First-principles data

At the r²SCAN level, YRe2SiC [Cmcm] (+0.5% [001] uniaxial strain) shows a lattice parameter a of 3.935 Å, a length of lattice vector b of 10.85 Å, a c-axis lattice parameter of 7.293 Å, a D_calc of 10.70 g/cm^3, an avg. NN distance rNN of 2.204 Å and a minimum distance from Si to its nearest neighbors of 2.471 Å.
At the r²SCAN+D3(BJ) level, SnZnO2 [P4mm] shows a lattice parameter a of 3.879 Å, a c-axis lattice parameter of 13.23 Å, a D_calc of 5.406 g/cm^3, an avg. NN distance rNN of 2.095 Å, a minimum distance from Sn to its nearest neighbors of 2.216 Å and a longest center-to-vertex distance in the Sn coordination polyhedron of 2.250 Å.